Calculations on Rh4Pd5Ge4 in I4/m with r²SCAN yield an ε2^inter(0.5 eV) of 100, an ε2^inter(0.75 eV) of 55, an ε2^inter(1 eV) of 38, an ε2^inter(1.25 eV) of 28, an ε2^inter(1.5 eV) of 24 and an ε2^inter(2 eV) of 19. Calculations on CaLiO5Pu in C2/c, #15 with HSE yield a calculated Eg^dir of 3.14 eV. With r2SCAN shifted to the HSE06 gap, we obtain for F9Na2Rb3Rh in P-3m1, #164 a n∞ of 1.56, an ε_inf of 2.44, a refractive index at 589 nm of 1.60, a birefringence in the long-wavelength limit of 0.090, an optical anisotropy Δn (589 nm) of 0.182 and a photon energy at which the direct absorption coefficient reaches 1 μm⁻¹ of 1.67 eV. With r²SCAN, we obtain for AmLiS2 in R-3m, #166 a calculated band gap of 0.00 eV. With r²SCAN, we obtain for MnN2Sr2 in C2/m, #12 a B/G of 1.79, a speed of longitudinal sound waves of 4.96 km s⁻¹, a speed of sound (transverse waves) of 2.80 km s⁻¹, an average sound velocity of 3.12 km s⁻¹, a TD of 353 K and a lower limit of lattice thermal conductivity of 0.85 W m-1 K-1. With r²SCAN, we obtain for CoIrRh in Imm2, #44 a local magnetic moment on Co of 1.97 μ_B, a local magnetic moment on Rh of 0.07 μ_B and a local magnetic moment on Ir of 0.12 μ_B. With r²SCAN, we obtain for Ba2NiSi3 in Fmmm an E_form of -0.48 eV atom⁻¹. Calculations on Rb3NaAg2H6 in P-3m1 with r²SCAN yield an average Rb Bader charge of 0.79 e, an average Na Bader charge of 0.85 e, an average Ag Bader charge of -0.03 e and an average H Bader charge of -0.53 e.